Calculated properties

gas-phase dissociative electron attachment e⁻ + guan → CH3CHNC(N(CH3)2)NCH(CH3)2 + CH3⁻, parent molecule: the neutral radical of the N,N'-diisopropyl-2-dimethylamidoguanidinato ligand; r2SCAN-D4//ωB97X-D3(BJ) (remark: not checked against measurements); thermodynamic threshold (T = 0 K) 1.01 eV
alpha-Al2O3 in R-3c, interstitial N, charge 0, C1 symmetry, local vibrational mode: the only one found about its light atoms, mainly a stretch of O-N; DFT (r2SCAN) (remark: its lab check passed, but had no case like this); Δω_harm (¹⁴N → ¹⁵N at the defect N) -22.1 1/cm; ¹⁶O → ¹⁸O isotope shift of the harmonic frequency for an O atom 1.33 Å from the defect N atom -36.3 1/cm
a-WO3 surface (4.1 OH nm⁻²) representing the native oxide of tungsten, reaction O-H* + MoO2Cl2 → O-MoOCl2(OH)*, 1.46 nm² cell; optB88-vdW//r2SCAN+rVV10 (remark: r2SCAN+rVV10 missed its lab check on barriers; one patch of a glass that a learned potential made); reaction barrier from the adsorbed state 0.30 eV; energy of the transition state with respect to the separated reactants -0.46 eV
m-ZrO2, (N_O–H_i) defect complex, charge +2, at a 3-fold site of O, C1 symmetry, local vibrational mode: the highest of 3, mainly a stretch of N-H; RPBE at r2SCAN's lattice; wave number within the harmonic approximation 3331 1/cm
non-crystalline In2O3, O atom (bonded to 4 In; 3.67 Å from the defect) at interstitial H (charge -1; as a hydroxyl; nearest metals In at 2.7 Å, In at 2.9 Å, In at 2.9 Å, In at 3.0 Å and In at 3.2 Å); HSE06 on r2SCAN geometries (remark: such values missed their lab check; a learned potential made the glass; the structure isn't a minimum in HSE06; it may ionize in a larger cell; metals trap two of the electrons, and in HSE06 such forms are almost never as stable as charge +1; includes a lasting rearrangement of the glass); oxygen-17 quadrupolar coupling C_Q -1.78 MHz
p(2×1)-O/Mo(110) (0.5 ML, threefold hollow), surface O atom (bonded to 3 Mo, and to Ga of the adsorbate; 0.1 Å above the adsorbate-free surface's top heavy atom) beside intact adsorbed GaMe3, coverage 0.89 per nm²; r2SCAN ΔSCF on r2SCAN+rVV10 geometries (remark: its lab check passed, but had no case like this; at best metastable, as a reacted form is lower); binding energy E_b of the oxygen 1s level with respect to the Fermi energy after calibration to one experimental line 530.58 eV
gaseous MoO(OSiH2OSiH2OSiH2OSiH2F)F3; ωB97X-D3(BJ); dipole moment μ 1.97 D
AlMe2(OiPr) adsorbed on bare bixbyite Y2O3(111), coverage 0.52 per nm², intact; ωB97M-V//r2SCAN+rVV10 (remark: not checked against measurements; counts from the monomer, though the vapour can be largely dimers); adsorption energy (negative if bound) -3.86 eV
amorphous mixed oxide of indium, gallium and zinc in the atomic proportions 2:3:1, In atom (bonded to 5 O; 3.51 Å from the defect) at interstitial H (charge +1; as a hydroxyl; nearest metals Ga at 2.4 Å, Zn at 2.8 Å, In at 2.8 Å, In at 3.4 Å and In at 3.5 Å); HSE06 on r2SCAN geometries (remark: such values missed their lab check, which had only other elements; a learned potential made the glass); ¹¹⁵In quadrupole coupling C_Q (eQV_zz/h) -159 MHz
a vacancy of W in free-standing monolayer 2H-WTe2; r2SCAN+rVV10 (remark: such values missed their lab check); transition level ε(1+/0) measured from the VBM 0.03 eV; donor ionization energy (1+/0) 1.14 eV; vacuum-referenced (+1/0) charge transition level -4.85 eV; acceptor ionization energy (0/1-) 0.70 eV; transition level ε(0/1-) measured down from the CBM 0.47 eV; vacuum-referenced (0/-1) charge transition level -4.17 eV
gaseous FeF2(CO)2, name: dicarbonyldifluoroiron; ωB97M-V//ωB97X-D3(BJ) (remark: not checked against measurements; a ground state's spin is unsure; spin-contaminated); AEA 1.65 eV; anion vertical electron detachment energy (VEDE) 2.57 eV
gaseous LuH2⁻, anion of: lutetium dihydride; ωB97M-V//ωB97X-D3(BJ); multiplicity of the most stable spin state 1